{"formula": "Zr3C2", "sg": "C2/m", "xc": "r2SCAN", "density of states within about 0.2 eV of the Fermi level [states/eV per atom]": 0.365}
{"formula": "AgVF6", "sg": "C2/m", "case": "+2% uniaxial strain along [010], other dimensions held", "xc": "PBEsol", "remark": "doubtful", "mean electronic relative permittivity": 4.306, "long-wavelength refractive index (mean over directions)": 2.075}
{"formula": "TiPtCuAl", "sg": "F-43m", "xc": "HSE06", "computed band gap [eV]": 0.0}
{"formula": "K2Na2OSe", "sg": "P4mm", "case": "-0.8% biaxial strain in the (100) plane", "xc": "vdW-DF-cx", "computed band gap [eV]": 1.9}
{"formula": "MoSn2S6", "sg": "R-3", "xc": "r²SCAN+rVV10", "elastic constant C44 [GPa]": 12.03, "Poisson's ratio (Hill average)": 0.234}
{"formula": "NiPt5Co2", "sg": "I4/mmm", "xc": "PBEsol", "net magnetic moment [μB/atom]": 0.8}
{"formula": "Au3NbTe4", "sg": "P-43m", "xc": "PBEsol+DMFT", "computed band gap [eV]": 1.0}
{"formula": "TaNiSi", "sg": "F-43m", "xc": "TM", "formation energy [eV/atom]": -0.4}
{"formula": "HfZrIn", "sg": "I4mm", "xc": "PBEsol+SOC", "computed band gap [eV]": 0.0}
{"formula": "CaNi4O8", "sg": "R-3m", "case": "+1.5% biaxial strain in the (0001) plane", "xc": "PBEsol", "volume [Å³/atom]": 12}
{"formula": "Ga3Al3TeSe2S3", "sg": "P31m", "case": "+1% biaxial strain in the (0001) plane", "xc": "PET-OMat-S+D3(BJ) (machine-learned potential)", "volume [Å³/atom]": 24}
{"formula": "NaRbSe", "sg": "P4/nmm", "xc": "vdW-DF-cx", "elastic constant C11 [GPa]": 25.15, "elastic constant C12 [GPa]": 6.22, "elastic constant C13 [GPa]": 10.73, "elastic constant C33 [GPa]": 54.91, "elastic constant C44 [GPa]": -45.46}
{"formula": "In3AlP4", "sg": "R3m", "xc": "PBEsol", "lowest optical phonon at the zone centre (negative if imaginary) [cm⁻¹]": 44.58}
{"formula": "SnGe5S2Te4", "sg": "Cm", "case": "-1% uniaxial strain along [100]", "xc": "PBEsol", "remark": "without LO-TO splitting", "highest zone-center phonon frequency [cm-1]": 202}
{"formula": "NiTi", "sg": "P21/m", "case": "-2% uniaxial strain along [100]", "xc": "PBEsol", "longest distance from Ni to its first shell of neighbours [Å]": 2.827, "mean transverse strain [%]": 0.662}
{"formula": "V3GaC2", "sg": "P63/mmc", "xc": "SOGGA11", "density of states within about 0.4 eV of the Fermi level [states/eV per atom]": 0.632}
{"formula": "In3P2Sb", "sg": "P3m1", "xc": "PET-OMAD-S (machine-learned potential)", "volume [Å³/atom]": 28}
{"formula": "NiAgCu3", "sg": "Imm2", "case": "+3% biaxial strain in the (001) plane", "xc": "HSE06", "volume [Å³/atom]": 13}
{"formula": "ordered Sc0.75In0.25N", "sg": "Pm-3m", "case": "at 3 GPa", "xc": "PBEsol", "volume [Å³/atom]": 11}
{"formula": "AlSbSe3", "sg": "C2/m", "case": "on the lattice of AlAsSe3", "xc": "rVV10", "mean distance to the nearest neighbour [Å]": 2.524, "mean distance from the Sb site to its 3 nearest neighbours [Å]": 2.639}
{"formula": "YLaPdCu", "sg": "F-43m", "case": "on the lattice of YScPdCu", "xc": "r²SCAN+SOC", "computed band gap [eV]": 0.0}
{"formula": "ordered Ta1.5Nb0.5Re", "sg": "P4/mmm", "xc": "r²SCAN+rVV10", "volume [Å³/atom]": 17}
{"formula": "MoRu4Al3", "sg": "P4/mmm", "xc": "r2SCAN", "lattice constant a [Å]": 4.255, "lattice constant c [Å]": 6.028, "density [g/cm³]": 8.844, "mean distance to the nearest neighbour [Å]": 2.605}
{"formula": "Cs3F2Br", "sg": "P-3m1", "case": "on the lattice of Cs3F2Cl", "xc": "r2SCAN", "mean distance to the nearest neighbour [Å]": 3.092, "mean distance from the Br site to its 6 nearest neighbours [Å]": 3.501}